At the r2SCAN+U level, CuNi4O5 in P-1 shows a shear modulus of 88 GPa and a Young's modulus of 230 GPa.
At the r2SCAN+rVV10 level, Cs2SnGeTe4 in P21/c shows a shear modulus of 7 GPa and a Young's modulus of 17 GPa.
At the r2SCAN+rVV10 level, 1T'''-MoS2 shows a shear modulus of 35 GPa and a Young's modulus of 86 GPa. Experimentally, MoS2 (phase not stated) has a Young's modulus of 270 GPa (single and few-layer).
At the r²SCAN level, BaSnS3 in Pnma shows a shear modulus of 27 GPa and a Young's modulus of 70 GPa.
According to r²SCAN, ScZr3MoTc7 in Pmm2 has a shear modulus of 92 GPa and a Young's modulus of 239 GPa.
At the r²SCAN level, BaMgF4 in Cmc21 shows a shear modulus of 34 GPa and a Young's modulus of 86 GPa. When it is measured, the shear modulus is 33.18 GPa (orthorhombic, 293 K, Hill average of measured single-crystal constants, ultrasonic pulse).
According to r2SCAN+rVV10, TeS2O8 in P-1 has a shear modulus of 20 GPa and a Young's modulus of 46 GPa.
According to r²SCAN, TiCrTc2 in Fm-3m has a shear modulus of 121 GPa and a Young's modulus of 315 GPa.